DFT results

surface-hydroxylated (0001) α-Al2O3 (areal density of bridging OH = 15.3 nm⁻²), Cl atom (in Cl4Si2; bonded to Si; accepting an H bond from O; one of 3 alike) of the adsorbed product of the step O-H* + O-Si(SiCl3)Cl2* → (O)2Si(SiCl3)Cl* + HCl (earlier: Si2Cl6 binds at O-H and loses Cl as HCl; SiCl3 = trichlorosilyl), coverage 0.73 per nm²
functional: r2SCAN ΔSCF on r2SCAN+rVV10 geometries
remark: its lab check passed, but had no case like this; the product may have lower forms
Cl 2p3/2 core-level binding energy (CLBE, from the surface's pre-adsorption vacuum level, aligned to one measured peak): 204.39 eV

clean (10-10) surface of wurtzite ZnO, Cl atom (in Cl2Ti; bonded to Ti, and to Zn of the surface) of the adsorbed product of the step TiCl3* → TiCl2* + Cl* (earlier: TiCl4 dissociates at its bond to Cl), coverage 0.75 per nm²
functional: r2SCAN ΔSCF on r2SCAN+rVV10 geometries
remark: its lab check passed, but had no case like this; the product may have lower forms
Cl 2p3/2 core-level binding energy (CLBE, from the surface's pre-adsorption vacuum level, aligned to one measured peak): 203.81 eV

hydroxylated anatase TiO2(001), with 4.7 terminal OH per nm², Cl atom (bonded to Al; accepting an H bond from O; one of 3 alike) of intact adsorbed AlCl3, coverage 0.78 per nm²
functional: PBEsol ΔSCF on r2SCAN+rVV10 geometries
remark: its lab check passed, but had no case like this; the real surface's full reconstruction is left out
Cl 2p3/2 core-level binding energy (CLBE, from the surface's pre-adsorption vacuum level, aligned to one measured peak): 204.39 eV

amorphous SiO2 with a surface OH density of 4.1 nm⁻², Cl atom (in a molecule with no bond to the surface; bonded to Si; one of 2 alike) of intact adsorbed SiMe2Cl2, coverage 0.69 per nm²
functional: PBEsol ΔSCF on r2SCAN+rVV10 geometries
remark: its lab check passed, but had no case like this; one small patch, and a learned potential made the glass; the surface is metastable, as it has a lower form
Cl 2p3/2 core-level binding energy (CLBE, from the surface's pre-adsorption vacuum level, aligned to one measured peak): 205.40 eV

chlorine-passivated Si(100)-2×1 surface with a single Cl on every dimer atom, Cl atom (in AlCl2; bonded to Al; one of 2 alike) of reacted AlMeCl2 (split into AlCl3 (with Cl from the slab, with no bond to the surface) and CH3 (on Si)), coverage 0.85 per nm²
functional: r2SCAN ΔSCF on r2SCAN+rVV10 geometries
remark: its lab check passed, but had no case like this; other products may be lower
Cl 2p3/2 core-level binding energy (CLBE, from the surface's pre-adsorption vacuum level, aligned to one measured peak): 204.94 eV

bare Co(0001), Cl atom (in Cl3Ti; bonded to Ti, and to Co of the surface; one of 3 alike) of the adsorbed product of the step TiCl4 → TiCl3* + Cl*, coverage 1.19 per nm²
functional: r2SCAN ΔSCF on r2SCAN+rVV10 geometries
remark: its lab check passed, but had no case like this; the product may have lower forms
Cl 2p3/2 BE (vs. E_F, one-point calibration to experiment): 198.72 eV

bare monoclinic HfO2(001), Cl atom (bonded to Al, and to Hf of the surface) of intact adsorbed AlMe2Cl, coverage 0.95 per nm²
functional: r2SCAN ΔSCF on r2SCAN+rVV10 geometries
remark: its lab check passed, but had no case like this; the surface is metastable, as it has a lower form; a bond of the surface opens
Cl 2p3/2 core-level binding energy (CLBE, from the surface's pre-adsorption vacuum level, aligned to one measured peak): 205.01 eV

bare W(110), Cl atom (in Cl3Ti; bonded to Ti) of the adsorbed product of the step TiCl4 → TiCl3* + Cl*, coverage 0.88 per nm²
functional: r2SCAN ΔSCF on r2SCAN+rVV10 geometries
remark: its lab check passed, but had no case like this; the product may have lower forms
Cl 2p3/2 BE (vs. E_F, one-point calibration to experiment): 198.30 eV

hydroxylated monoclinic ZrO2(-111) surface (4.5 bridging OH/nm²), Cl atom (in Cl4Ta; bonded to Ta, and to Zr of the surface; accepting an H bond from O; Cl-Ta 2.47 Å, Cl-surface Zr 2.68 Å) of the adsorbed product of the step O-H* + TaCl5 → O-TaCl4* + HCl, coverage 0.75 per nm²
functional: r2SCAN ΔSCF on r2SCAN+rVV10 geometries
remark: its lab check passed, but had no case like this; the product may have lower forms
Cl 2p3/2 core-level binding energy (CLBE, from the surface's pre-adsorption vacuum level, aligned to one measured peak): 203.68 eV

bare Cu(100), Cl atom (bonded to 4 Cu of the surface) of reacted HCl (split into Cl (on Cu) and H (on Cu)), coverage 0.99 per nm²
functional: RPBE ΔSCF on r2SCAN+rVV10 geometries
remark: other products may be lower
Cl 2p3/2 BE (vs. E_F, one-point calibration to experiment): 198.73 eV

bare In0.5Ga0.5As(110), Cl atom (bonded to Ga of the surface) of reacted SiCl4 (split into Cl3Si (on As) and Cl (on Ga)), coverage 0.69 per nm²
functional: HSE06 ΔSCF on r2SCAN+rVV10 geometries
remark: its lab check passed, but had no case like this; the alloy is an ordered stand-in; other products may be lower
Cl 2p3/2 core-level binding energy (CLBE, from the surface's pre-adsorption vacuum level, aligned to one measured peak): 202.73 eV